PBEsol ΔSCF on r2SCAN+rVV10 geometries run on bare α-Al2O3 (0001) substrate, C atom (bonded to H, 2 C and Ru; one of 8 alike) of intact adsorbed Ru(EtCp)2, coverage 0.73 × 10¹⁴ cm⁻² (remark: its lab check passed, but had no case like this) finished: C 1s XPS peak position on a binding-energy scale zeroed at the adsorbate-free surface's vacuum level and calibrated with one measured line = 290.24 eV
RPBE on rescaled r2SCAN geometries run on cubic aluminum (Fm-3m, #225), freestanding 2.99 nm (100) film, 15 monolayers, 300 K, transport along [001] (remark: not checked against measurements) finished: ballistic conductance normalised to width = 54.4 G₀/nm, area-normalized ballistic conductance = 1.38 ×10¹⁵ S/m², ballistic G/A as a fraction of the bulk value = 0.905, σ/σ_bulk in the constant relaxation time approximation with τ = τ_bulk = 0.855
r2SCAN+rVV10 run on adsorbate-free W(110), surface W atom (bonded to 2 H and 10 W; level with the adsorbate-free surface's top heavy atom) beside reacted H2 (split into 2 × H (on W)), coverage 0.88 × 10¹⁴ cm⁻² (remark: other products may be lower) finished: distance from W to its nearest bonded H neighbour = 1.87 Å, largest bond length d(W–H) = 1.91 Å, min. W-W bond distance = 2.70 Å, longest W–W bond length = 3.17 Å
CCSD(T)//ωB97X-D3(BJ) run on gas-phase dissociative ionization e⁻ + CF3COMe → CF3⁺ + CH3CO + 2 e⁻, parent molecule: 1,1,1-trifluoroacetone finished: thermochemical reaction threshold ΔE(0 K) = 12.67 eV
B2GP-PLYP-D3(BJ)//ωB97X-D3(BJ) run on gas-phase dissociative ionization e⁻ + SiMe2(OSiMe3)2 → CH3Si(O)(CH3)OSi(CH3)3 + SiMe3⁺ + 2 e⁻, parent molecule: octamethyltrisiloxane (remark: not checked against measurements) finished: thermochemical reaction threshold ΔE(0 K) = 12.13 eV
HISS run on Cl on S's site with added H near the interface of amorphous HfO2 on monolayer MoS2, 1.3 Å into the monolayer MoS2 from interface 1 (remark: one site in one model; includes a wider rearrangement of the stack; its depth differs with its charge; not checked against measurements) finished: binding energy (positive if bound) relative to a free H atom (Fermi level at the CBM of monolayer MoS2) = 2.22 eV
a collision-limit estimate on r2SCAN-D4//PBE0-D3(BJ) run on gas-phase reaction SnCl3(NHtBu) → SnCl3 + NHtBu (remark: not checked against measurements) finished: log10 of an upper bound on the high-pressure rate constant in s⁻¹ at 200 °C = -8.0, log10 of an upper bound on the high-pressure rate constant in s⁻¹ at 300 °C = -3.1, log10 of an upper bound on the high-pressure rate constant in s⁻¹ at 400 °C = 0.4
PBE0-D3(BJ) on r2SCAN+rVV10 geometries run on Si2N2O in non-crystalline form, reaction Si-O + HBr → Si-Br + H-O of one molecule with one Si-O bond, one site selected for a low-lying transition state and product, d(Si–O) = 1.63 Å, ∠Si–O–Si = 120°, attacked Si with 3 O and 1 N neighbors, leaving O with 2 Si (remark: not checked against measurements; a learned potential made the glass) finished: initial-state energy (molecule next to the bond) referenced to the free gas and the bare glass = 0.13 eV